First-principles data

At the MACE-MPA-0 (machine-learned potential) level, silver aluminum gallium sulfide (Ag2AlGaS4) (space group I-42m, no. 121) shows a lowest optical-branch frequency at the BZ center (negative for an imaginary mode) of 46.08 1/cm. At the DFT (PBEsol) level, intermetallic CrCo2 (space group Pnma, no. 62) shows a lowest optical-branch frequency at the BZ center (negative for an imaginary mode) of 159.2 1/cm. At the MACE-MPA-0 (machine-learned potential) level, intermetallic WPt7 (space group Fm-3m, no. 225) shows a lowest optical-branch frequency at the BZ center (negative for an imaginary mode) of 57.13 1/cm. According to SevenNet-l3i5+D3(BJ) (machine-learned potential), potassium aluminum telluride (KAlTe2) (space group Immm, no. 71) has a lowest optical-branch frequency at the BZ center (negative for an imaginary mode) of -31.03 1/cm.